Computed values

Q: What does LAK give for tetragonal RhTaTi$_{2}$ (space group P4/mmm)?
A: The mean density of states in a window of roughly ±0.2 eV centred on E$_{F}$ is 0.748 states/eV per atom and the mean Fermi velocity ⟨v$_{F}$⟩ is 3.784 10⁵ m/s.

Task: estimate the r²SCAN+rVV10 result for LiRhNiIn (space group F-43m).
Answer: mean density of states in a window of roughly ±0.2 eV centred on E$_{F}$ 0.382 states/eV per atom and mean Fermi velocity ⟨v$_{F}$⟩ 5.546 10⁵ m/s

Q: What does optB86b-vdW give for monoclinic Ta$_{2}$W$_{2}$C$_{3}$ (space group C2/m)?
A: The mean density of states in a window of roughly ±0.2 eV centred on E$_{F}$ is 0.323 states/eV per atom.

Task: estimate the BEEF-vdW result for orthorhombic AlAg$_{4}$ (space group Immm).
Answer: mean density of states in a window of roughly ±0.2 eV centred on E$_{F}$ 0.267 states/eV per atom

Task: estimate the PBEsol result for tetragonal Zn$_{6}$CuMn (space group P4/mmm) (remark: doubtful: it relaxed to a cell whose proportions differ from the given one's by over 8%).
Answer: mean density of states in a window of roughly ±0.2 eV centred on E$_{F}$ 0.412 states/eV per atom, spin polarization around the Fermi energy -34.02 % and largest single-site spin moment (m$_{max}$) 2.943 μB

Q: What does LDA give for cubic InCu$_{3}$ (space group Pm-3m)?
A: The mean density of states in a window of roughly ±0.2 eV centred on E$_{F}$ is 0.280 states/eV per atom and the mean Fermi velocity ⟨v$_{F}$⟩ is 11.58 10⁵ m/s.

Q: What does r2SCAN give for orthorhombic Ti$_{6}$N (space group Cmmm)?
A: The mean density of states in a window of roughly ±0.2 eV centred on E$_{F}$ is 0.674 states/eV per atom.

Q: What does HISS give for tetragonal ordered Lu$_{2}$TiMg$_{0.5}$Zn$_{0.5}$N (space group I4/mmm) (on the lattice of Sc4Ti2MgZnN2)?
A: The mean density of states in a window of roughly ±0.2 eV centred on E$_{F}$ is 0.331 states/eV per atom.